Calculated properties

| formula | space group | system | theory | result |
|---|---|---|---|---|
| KPrO2 | R-3m | - | r2SCAN | one-dimensional rms displacement of K atoms at 0 K 0.060 Å; one-dimensional rms displacement of Pr atoms at 0 K 0.033 Å; one-dimensional rms displacement of O atoms at 0 K 0.060 Å |
| UB4O8 | C2/c | - | r2SCAN+U | formation energy -2.89 eV atom⁻¹ |
| Hg2SO4 | P2/c | positive charge carriers (holes) | r2SCAN + SOC | thermopower at 900 K for a doping level of 1e+18 cm⁻³ 586 uV/K; thermopower at 900 K for a doping level of 1e+19 cm⁻³ 389 uV/K; thermopower at 900 K for a doping level of 1e+20 cm⁻³ 202 uV/K; thermopower at 900 K for a doping level of 1e+21 cm⁻³ 71 uV/K |
| SrP3 | C2/m | positive charge carriers (holes) | HSE06 + SOC | thermopower at 300 K for a doping level of 1e+18 cm⁻³ 407 uV/K; thermopower at 300 K for a doping level of 1e+19 cm⁻³ 221 uV/K; thermopower at 300 K for a doping level of 1e+20 cm⁻³ 91 uV/K; thermopower at 300 K for a doping level of 1e+21 cm⁻³ 15 uV/K |
| AgCu2SbS4 | I-42m | at 300 kelvin | r2SCAN | phonon frequency at which cumulative κ_lat reaches 50% of the total 29 cm-1; phonon frequency at which cumulative κ_lat reaches 90% of the total 91 cm-1 |
| Ca4SbPO | I4mm | - | r2SCAN | longitudinal e_max 0.71 C/m2; longitudinal piezoelectric d constant maximised over direction 8.5 pC/N; maximum shear piezoelectric response d_shear 8.2 pC/N; magnitude of the piezoelectric charge constant under hydrostatic pressure 4.8 pC/N; maximum longitudinal g coefficient 62.9 mV m/N; maximum thickness-mode electromechanical coupling coefficient k_t² 3.9 % |
| C4H4BrN2NaO3 | C2/c | - | r2SCAN+rVV10 | √⟨u_a²⟩ of H at 298 K 0.183 Å; rms displacement of H along the b axis at 298 K 0.232 Å; u_rms,∥c(H, 298 K) 0.190 Å; √⟨u_a²⟩ of Br at 298 K 0.142 Å; rms displacement of Br along the b axis at 298 K 0.151 Å; u_rms,∥c(Br, 298 K) 0.139 Å |
| CaBiO(CO3)F | Pcca | - | r2SCAN | bulk modulus 96 GPa |